Calculated properties

Task: estimate the PET-OMat-S (machine-learned potential) result for NiGe2 (Pnnm).
Answer: formation enthalpy -0.13 eV per atom

Task: estimate the r²SCAN+D3(BJ)-ATM result for Y$_2$ScInO (No. 123).
Answer: formation enthalpy -1.63 eV per atom

Q: What does SevenNet-l3i5 (machine-learned potential) give for HfWRuC (No. 187)?
A: The formation enthalpy is -0.26 eV per atom.

Task: estimate the PBEsol result for VW$_2$TiSi$_8$ (No. 123).
Answer: formation enthalpy -0.50 eV per atom